| crystal | symmetry | case | method | remark | surface energy per unit area [J m-2] |
|---|---|---|---|---|---|
| Ni4GeB(101) slab | #11 | non-spin-polarized | r2SCAN | - | 1.80 |
| tetraarsenic pentasulfide(010) slab | #11 | - | r2SCAN+rVV10 | - | 0.21 |
| ZnBeO2 | I-42d | (103) surface | r2SCAN | - | 1.60 |
| ordered Ba0.75Ca0.25O(010) slab | #38 | - | r2SCAN | - | 0.57 |
| NdMg2FeO6 | Pc | (11-3) surface | r2SCAN+U | may be polar | 1.23 |
| double perovskite Ba2MgMoO6(210) slab | - | - | r2SCAN | - | 1.18 |
| Cs3NaPb4 | Cmcm | (021) surface | r2SCAN | perhaps lowered by a distortion | 0.18 |
| zinc-blende boron arsenide(210) slab | - | - | r2SCAN | may be polar | 1.83 |
| orthorhombic silicon diselenide(010) slab | - | - | r2SCAN+rVV10 | - | 0.14 |
| titanium iridium germanide TiIrGe | #46 | (211) face | r2SCAN | - | 1.72 |
| CrTcOF5·4H2O(010) slab | #4 | - | r2SCAN+U+rVV10 | - | 0.50 |
| Nb-Ni-Al compound NbNiAl | #38 | (311) face | r2SCAN | - | 2.38 |
| A15-type V3Ge(211) slab | - | - | r2SCAN | - | 2.23 |
| Cu3SiTe4 | I-42m | (101) surface | r2SCAN+rVV10 | - | 0.55 |
| calcium nitride fluoride(10-14) slab | #166 | - | r2SCAN | - | 0.71 |
| Zr-Cu-Sn compound Zr5CuSn3 | #193 | (11-22) face | r2SCAN | - | 1.59 |
| layered LiRhO2(0001) slab | - | - | r2SCAN | may be polar | 1.97 |
| C6N4 | P21/c | (30-2) surface | r2SCAN+D4 | - | 0.15 |
| tantalum nickel boride Ta3NiB3 | #63 | (021) face, non-spin-polarized | r2SCAN | - | 3.68 |
| Tb-Ag-Ga compound TbAgGa2 | #63 | (112) face | r2SCAN | - | 1.13 |
| gadolinium ruthenate(110) slab | #227 | - | r2SCAN | - | 1.41 |
| sulfur hexafluoride(11-1) slab | #12 | - | r2SCAN+rVV10 | - | 0.10 |
| KAlH4 | P4/mmm | (112) surface | r2SCAN | - | 0.28 |
| Zr9S2 | I41/amd | (112) surface | r2SCAN | - | 1.63 |